Formula  System  Theory  Remark  log10(r_net / s⁻¹) per site at 150 °C, competing reactions neglected  log10(r_net / s⁻¹) per site at 250 °C, competing reactions neglected  log10(r_net / s⁻¹) per site at 350 °C, competing reactions neglected
amorphous HfO₂ with 6.7 OH per 100 Å² of surface  reaction [C2H5O]* + Hf(NEtMe)4 → NEtMe* + [C2H5O]Hf(NEtMe)3 (Hf(NEtMe)4 = tetrakis(ethylmethylamido)hafnium) at a full inhibitor layer of ethanol (bound by EtOH + OH* → C2H5O* + H2O; 5.9 per nm²), 1.19 nm² surface unit cell, gas-phase pressure of 10 Pa  transition-state theory on r²SCAN+rVV10  not checked against measurements; crowded by its periodic images; from a constrained structure, not a true saddle; one patch of a glass that a learned potential made; with estimated vibrations  -31.3  -26.7  -23.5